A vacancy of P next to interstitial H in zinc-blende InP [F-43m] (charge 0, C2v symmetry) was studied in RPBE at r²SCAN's lattice (remark: the cell may be too small; may depend on the cell's size and k-points), where its mean distance from H to 2 In neighbours (for the defect's H) equals 2.001 Å.